Simulation summary

[r2SCAN+rVV10//rev-vdW-DF2] surface reaction CH₃C(CH₃)O_ads → CH₃C(CH₂)O_ads + H_ads on single-crystal Mo(110) (remark: the same calculation in rev-vdW-DF2 missed its lab check): activation barrier from the adsorbed reactant = 0.42 eV, energy of the transition state relative to the gas-phase reactant = -1.73 eV
[r2SCAN+rVV10//rev-vdW-DF2] *CHCC → *CH + *C2 on the Al-terminated (100) facet of RuAl (remark: the same calculation in rev-vdW-DF2 missed its lab check): activation barrier from the adsorbed reactant = 1.86 eV